DFT results

We ran r2SCAN+rVV10 on the ligand transfer F* + BBr3 → Br* + BFBr2, which hands Br to a top Hf atom (originally bonded to 5 F and 3 O) on fluorine-terminated m-HfO₂(1̄11) with a F surface density of 18.3 nm⁻² (1.31 nm² cell) (remark: the starting site has a lower form; the surface is metastable, as it has a lower form) and found that its r(Br-Hf) at the TS, bond formed is 2.58 Å, its r(B-F) at the TS, bond formed is 1.42 Å, its B-Br separation at the saddle point (bond broken in the reaction) is 2.53 Å and its lower bound on the imaginary-mode wavenumber of the transition state is 95 1/cm.